DFT results

Calculations on interstitial H near the SiO2/Si(110) interface (0.3 Å into Si from interface 1, q=+1 bonding 1 Si, q=-1 bonding 1 Si, EF at VBM(Si), H2 molecule reservoir) with HSE06 (remark: one site in one model; its rebonding leaves an atom further out short of a bond; not checked against measurements) yield a formation energy, charge state 0 of 1.49 eV. Calculations on Ru(acac)3* ⟶ Ru(acac)2* + acac* over Ru(10-15) at an acac precoverage of 1.2 nm⁻² (1.69 nm² cell, acac: acetylacetonate) with rev-vdW-DF2 (remark: this method missed its lab check on clean surfaces' barriers; the barrier may be far too high, as the path may not begin at the reactant's lowest pose) yield a barrier height from the adsorbed reactant to the transition state of 0.61 eV, an energy of the activated complex relative to the reactant in the gas phase of -3.97 eV and a coverage-induced shift of the transition-state energy from its clean-surface value, both relative to the gas phase of 0.99 eV. Calculations on a gain peak (mostly the C-C stretch of CH3 bonded to C) in the infrared difference spectrum (after less before, reacting groups only, field normal to the surface, 20 cm-1 line width) of the step Hf(NEtMe)4 → Hf(NEtMe)3* + NEtMe* on bare (0001)-oriented β-Si3N4 surface (slab model with a cell area of 1.5 nm²) with r2SCAN+rVV10 (remark: such values missed their lab check in r2SCAN+rVV10; the product may have lower forms) yield a harmonic normal-mode frequency of 1005 cm-1. With HISS, we obtain for F on O's site in amorphous In-Zn oxide (In:Zn = 1:2) (at an O site originally bonded to Zn at 1.95 Å, Zn at 2.03 Å, In at 2.12 Å, In at 2.51 Å) (remark: a learned potential made the glass; not checked against measurements; one site in one model) a Fermi level, counted upwards from the conduction band minimum, at which the ion takes two electrons and parts into a neutral O vacancy and a distant ion (charge +1) of 0.33 eV. Calculations on migration of the iodine interstitial in cubic CoSi (P213) (resting state I_Si plus kicked-out Si, rate-limiting saddle of three-dimensional migration, CN = 4 Co + 2 Si, off-lattice host Co and Si) with r2SCAN yield a nearest I–Co separation of 2.16 angstrom, a nearest I–Si separation of 2.30 angstrom, an off-centre distance of iodine from the closest ideal silicon site (vacated) of 1.16 angstrom and a shortest I–V_Co distance of 1.3 angstrom. Calculations on a Zn atom (bonded to 4 O; 3.92 Å from the defect) at an O vacancy with one H 2.6 Å away (charge -1; as H on metal; the missing O was bonded to 4 Zn; the metals nearest to the vacant site are Zn at 1.5 Å, Zn at 1.6 Å, Zn at 1.8 Å, Zn at 2.1 Å and Zn at 3.5 Å) in amorphous Ga-Zn oxide (Ga:Zn = 1:2) with HSE06 on r2SCAN geometries (remark: such values missed their lab check; a learned potential made the glass; metals trap two of the electrons, and in HSE06 such forms are almost never as stable as charge +1) yield a ⁶⁷Zn quadrupolar coupling constant C_Q of 36.2 MHz. With r2SCAN on r2SCAN+rVV10 geometries, we obtain for the reaction Si-N + H2 → Si-H + H-N of one molecule with one Si-N bond in amorphous-phase Si4O5N2 (one typical site, r(Si–N) = 1.71 Å, CN of attacked Si = 1 O + 3 N, CN of leaving N = 3 Si, θ(Si–N–Si) = 113°, 119° from the reacting bond) (remark: barely checked against measurements; a learned potential made the glass; probably about 0.2 eV too low, to judge by coupled cluster on molecules; the attacked bond doesn't fully break) an ETS (vs. free gas + empty glass) of 2.71 eV and an ETS − E(lowest state of the molecule beside the bond) of 2.68 eV. Calculations on Er_Bi in Aurivillius-phase SrBi2Ta2O9 (Cmc21) with HSE06 (remark: this charge state isn't settled) yield a distance between Er and its nearest neighbor O in the +4 charge state of 2.21 angstrom and an Er dopant offset from the lattice site at q = +4 of 1.01 angstrom.